PBEsol predicts that barium-doped HfO2 in the polar Pca2_1 phase, Ba on 6.25% of cation sites with compensating V_O on 3.12% of O sites (coherently strained (111) film, -2% biaxial, disorder represented by one Hf30Ba2O62 quasirandom cell, single ferroelectric domain, 1-axis long, 3-axis parallel to the fluorite-referenced polarization) (remark: not checked against measurements) has a second-order elastic constant C44 of 85 GPa, a second-order elastic constant C55 of 74 GPa and a second-order elastic constant C66 of 99 GPa.

LDA gives La,Mo-codoped polar orthorhombic Hf0.5Zr0.5O2 (Pca2₁) with 12.5% La and 6.25% Mo on the cation sites (no applied stress, random alloy modelled by one Hf13Zr13La4Mo2O64 SQS, single-domain, axis convention: 1 the longest axis, 3 parallel to P on the fluorite-referenced branch) (remark: not checked against measurements) a second-order elastic constant C44 of 66 GPa, a second-order elastic constant C55 of 59 GPa and a second-order elastic constant C66 of 97 GPa.

LDA predicts that polar orthorhombic (Pca21) ZrO2 with Ba on 6.25% of the cation sites and Nb on 12.5% of the cation sites (stress-free, one quasi-random Zr26Nb4Ba2O64 cell, single domain, axis 1 the long one and 3 along the polarization as counted from fluorite) (remark: not checked against measurements) has a second-order elastic constant C44 of 81 GPa, a second-order elastic constant C55 of 82 GPa and a second-order elastic constant C66 of 108 GPa.

PBEsol gives polar orthorhombic (Pca21) ZrO2 with Al on 12.5% of the cation sites and compensating vacancies on 3.12% of the O sites, with the dopants clustered on neighbouring sites (stress-free, Zr28Al4O62 cell, single domain, axis 1 the long one and 3 along the polarization as counted from fluorite) (remark: not checked against measurements) a second-order elastic constant C44 of 68 GPa, a second-order elastic constant C55 of 45 GPa and a second-order elastic constant C66 of 90 GPa.

HSE06 predicts that polar orthorhombic (Pca21) Hf0.5Zr0.5O2 with Pr on 6.25% of the cation sites and compensating vacancies on 1.56% of the O sites (stress-free, one quasi-random Hf15Zr15Pr2O63 cell, single domain, axis 1 the long one and 3 along the polarization as counted from fluorite) (remark: not checked against measurements) has a second-order elastic constant C44 of 88 GPa, a second-order elastic constant C55 of 73 GPa and a second-order elastic constant C66 of 110 GPa.

PBEsol gives ZrO2 (polar orthorhombic, No. 29) doped with Sc on 3.12% of cation sites and H on 1.56% of anion sites (no applied stress, random alloy modelled by one Zr31ScO63H SQS, single-domain, axis convention: 1 the longest axis, 3 parallel to P on the fluorite-referenced branch) (remark: not checked against measurements) a second-order elastic constant C44 of 80 GPa, a second-order elastic constant C55 of 83 GPa and a second-order elastic constant C66 of 118 GPa.

PBEsol predicts that La,Y-codoped polar orthorhombic (Pca2_1) HfO2 with La on 3.12% and Y on 3.12% of the cation sites and compensating vacancies on 1.56% of the O sites (no applied stress, random alloy modelled by one Hf30LaYO63 SQS, single-domain, axis convention: 1 the longest axis, 3 parallel to P on the fluorite-referenced branch) (remark: not checked against measurements) has a second-order elastic constant C44 of 86 GPa, a second-order elastic constant C55 of 83 GPa and a second-order elastic constant C66 of 118 GPa.

r²SCAN+rVV10 gives Ge,Ti-codoped polar orthorhombic ZrO2 (Pca2₁) with 6.25% Ge and 6.25% Ti on the cation sites (no applied stress, random alloy modelled by one Zr28Ge2Ti2O64 SQS, single-domain, axis convention: 1 the longest axis, 3 parallel to P on the fluorite-referenced branch) (remark: not checked against measurements; the polar phase is strongly distorted) a second-order elastic constant C44 of 68 GPa, a second-order elastic constant C55 of 33 GPa and a second-order elastic constant C66 of 79 GPa.

r²SCAN+rVV10 predicts that Y,Ge-codoped polar orthorhombic (Pca2_1) HfO2 with Y on 12.5% and Ge on 6.25% of the cation sites and compensating vacancies on 3.12% of the O sites (no applied stress, random alloy modelled by one Hf26Y4Ge2O62 SQS, single-domain, axis convention: 1 the longest axis, 3 parallel to P on the fluorite-referenced branch) (remark: not checked against measurements) has a second-order elastic constant C44 of 63 GPa, a second-order elastic constant C55 of 68 GPa and a second-order elastic constant C66 of 100 GPa.

LDA gives polar orthorhombic (Pca21) Hf0.25Zr0.75O2 with Ba on 3.12% of the cation sites and compensating vacancies on 1.56% of the O sites (stress-free, one quasi-random Zr24Hf7BaO63 cell, single domain, axis 1 the long one and 3 along the polarization as counted from fluorite) (remark: not checked against measurements) a second-order elastic constant C44 of 86 GPa, a second-order elastic constant C55 of 88 GPa and a second-order elastic constant C66 of 119 GPa.

LDA predicts that polar orthorhombic (Pca21) HfO2 with Al on 12.5% of the cation sites and W on 6.25% of the cation sites (stress-free, one quasi-random Hf26Al4W2O64 cell, single domain, axis 1 the long one and 3 along the polarization as counted from fluorite) (remark: not checked against measurements) has a second-order elastic constant C44 of 80 GPa, a second-order elastic constant C55 of 71 GPa and a second-order elastic constant C66 of 117 GPa.

LDA predicts that neodymium-doped ZrO2 in the polar Pca2_1 phase, Nd on 6.25% of cation sites with compensating V_O on 1.56% of O sites (coherently strained (111) film, -2% biaxial, disorder represented by one Zr30Nd2O63 quasirandom cell, single ferroelectric domain, 1-axis long, 3-axis parallel to the fluorite-referenced polarization) (remark: not checked against measurements) has a second-order elastic constant C44 of 66 GPa, a second-order elastic constant C55 of 59 GPa and a second-order elastic constant C66 of 88 GPa.

PBEsol predicts that polar orthorhombic (Pca21) ZrO2 with Y on 12.5% of the cation sites, Si on 6.25% of the cation sites and compensating vacancies on 3.12% of the O sites (stress-free, one quasi-random Zr26Y4Si2O62 cell, single domain, axis 1 the long one and 3 along the polarization as counted from fluorite) (remark: not checked against measurements) has a second-order elastic constant C44 of 52 GPa, a second-order elastic constant C55 of 55 GPa and a second-order elastic constant C66 of 82 GPa.

r²SCAN+rVV10 predicts that polar orthorhombic (Pca21) Hf0.5Zr0.5O2 with La on 6.25% of the cation sites and W on 3.12% of the cation sites (stress-free, one quasi-random Zr15Hf14La2WO64 cell, single domain, axis 1 the long one and 3 along the polarization as counted from fluorite) (remark: not checked against measurements) has a second-order elastic constant C44 of 87 GPa, a second-order elastic constant C55 of 81 GPa and a second-order elastic constant C66 of 117 GPa.

LDA gives Ca,W-codoped polar orthorhombic HfO2 (Pca2₁) with 6.25% Ca and 6.25% W on the cation sites (no applied stress, random alloy modelled by one Hf28Ca2W2O64 SQS, single-domain, axis convention: 1 the longest axis, 3 parallel to P on the fluorite-referenced branch) (remark: not checked against measurements) a second-order elastic constant C44 of 90 GPa, a second-order elastic constant C55 of 93 GPa and a second-order elastic constant C66 of 132 GPa.